Calculated properties

Crystal	Space group	Method	Volume [A^3/atom]
orthorhombic NbW₂MoS₈	Pmm2, #25	GFN1-xTB (tight binding)	17